Simulation summary

Q: What does CCSD(T)-corrected RPA+rSE//r²SCAN+rVV10 give for H2S adsorbed on β-Si3N4(0001) carrying 6.0 F atoms and 6.0 NH groups per square nanometre (coverage 0.67 per nm², intact) (remark: not checked against measurements)?
A: The adsorption energy (negative if bound) is -0.26 eV.

Task: estimate the RPA@PBEsol//r²SCAN+rVV10 result for HfCl4 on amorphous Al2O3 (7.2 F per nm²) (coverage 0.90 per nm², intact) (remark: not checked against measurements; one small patch, and a learned potential made the glass; the surface is metastable, as it has a lower form; at best metastable, as a reacted form is lower in r2SCAN+rVV10).
Answer: adsorption energy (negative if bound) -1.16 eV